Crystal, Symmetry, System, Theory, Remark, Highest phonon wavenumber at q = 0 (without LO–TO splitting) [cm^-1]
Mo₅Ti₂, I4/mmm, -, SevenNet-l3i5 (machine-learned potential), without LO-TO splitting, 208
Au₂In₅SbSn, Imm2, -, PET-OMat-S (machine-learned potential), doubtful: it relaxed to a cell whose proportions differ from the given one's by over 8%; without LO-TO splitting, 127
BCHf₆Si₂, C2/m, -, PET-OMat-S (machine-learned potential), without LO-TO splitting, 611
InPaRu₂, Fm-3m, -, r2SCAN, without LO-TO splitting, 159
bromoform (CHBr₃), P6₃, under 3 GPa pressure, SevenNet-l3i5+D3(BJ) (machine-learned potential), without LO-TO splitting, 3137
Ag₃MgNi₃Sc₅, Imm2, -, PET-OMat-S (machine-learned potential), without LO-TO splitting, 244
AgIn₂Ni₃Zr₂, P-4m2, -, SevenNet-0 (machine-learned potential), doubtful: it relaxed to a cell whose proportions differ from the given one's by over 8%; without LO-TO splitting, 195
HfNbS₆Zr, R3, -, r2SCAN+rVV10, without LO-TO splitting, 349
ScCsSe2, R-3m, -, PET-OMat-S (machine-learned potential), without LO-TO splitting, 254
C5H9Br4Hg2NO2, P1, -, rVV10, doubtful: the cell isn't fully relaxed; without LO-TO splitting, 3250
Se₂Te₆Ti₅, C2/m, -, MACE-MPA-0 (machine-learned potential), without LO-TO splitting, 263
Fe₃MnP₄, Pmm2, -, LDA, without LO-TO splitting, 414